Simulation summary

According to r²SCAN, AlFe2Ge (Fm-3m, No. 225) has a unscreened plasma energy of free electrons of 4.32 eV, a lowest plasmon of 20.34 eV, a sunlight absorbed by an opaque piece of 50 %, a daylight through a 10 nm film of 24 % and a mean interband ε2 from 800 to 2500 nm of 14. According to r²SCAN, D019 Mg0.25Cd0.75 has a unscreened plasma energy of free electrons of 6.78 eV, a least unscreened plasma energy over polarisations of 6.69 eV, a lowest plasmon of 8.66 eV, a plasmonic quality −ε1/ε2 at 633 nm of 1.7, a sunlight absorbed by an opaque piece of 14 % and a daylight through a 10 nm film of 15 %. According to r²SCAN, Ga2Mg3Y2 (C2/m, No. 12) has a unscreened plasma energy of free electrons of 3.70 eV, a least unscreened plasma energy over polarisations of 2.99 eV, a lowest plasmon of 12.78 eV, a plasmonic quality −ε1/ε2 at 633 nm of 0.25, a sunlight absorbed by an opaque piece of 40 % and a daylight through a 10 nm film of 30 %. According to r²SCAN, CaAg3Al2 (P6/mmm) has a unscreened plasma energy of free electrons of 5.64 eV, a least unscreened plasma energy over polarisations of 4.98 eV, a lowest plasmon of 9.20 eV, a plasmonic quality −ε1/ε2 at 633 nm of 0.43, a sunlight absorbed by an opaque piece of 31 % and a daylight through a 10 nm film of 31 %. At the r²SCAN level, NiGe2 (nickel digermanide) (Cmce, No. 64) shows a unscreened plasma energy of free electrons of 5.27 eV, a least unscreened plasma energy over polarisations of 3.83 eV, a lowest plasmon of 18.43 eV, a sunlight absorbed by an opaque piece of 39 %, a daylight through a 10 nm film of 15 % and a width of hyperbolic range of 0.00 eV. According to r²SCAN, CGaTi3 (Pmmm, No. 47) has a unscreened plasma energy of free electrons of 2.94 eV, a least unscreened plasma energy over polarisations of 2.26 eV, a lowest plasmon of 13.92 eV, a sunlight absorbed by an opaque piece of 48 %, a daylight through a 10 nm film of 23 % and a width of hyperbolic range of 0.00 eV. According to r²SCAN, Pd6Cu5S (Immm) has a unscreened plasma energy of free electrons of 3.18 eV, a least unscreened plasma energy over polarisations of 2.91 eV, a plasmonic quality −ε1/ε2 at 633 nm of 0.28, a sunlight absorbed by an opaque piece of 38 %, a daylight through a 10 nm film of 25 % and a width of hyperbolic range of 0.00 eV. At the r²SCAN level, AlLa8Zn2 (C2/m, No. 12) shows a unscreened plasma energy of free electrons of 2.51 eV, a least unscreened plasma energy over polarisations of 2.33 eV, a lowest plasmon of 11.17 eV, a plasmonic quality −ε1/ε2 at 633 nm of 0.46, a sunlight absorbed by an opaque piece of 32 % and a daylight through a 10 nm film of 19 %.